At the LAK on r2SCAN geometries level, an In atom (bonded to 5 O and 1 H; to 5 O without the defect; 2.12 Å from the defect) at interstitial H (charge -1; as H on metal; nearest metals In at 1.9 Å, In at 2.1 Å, Ga at 3.1 Å, Zn at 3.3 Å and Zn at 3.5 Å) in amorphous InGaZnO4 of low density (5.24 g/cm³) (remark: such values missed their lab check, which had only other elements; a learned potential made the glass; usually not the lowest form at this charge) shows a ¹¹⁵In nuclear quadrupole coupling constant (C_Q) of -119 MHz.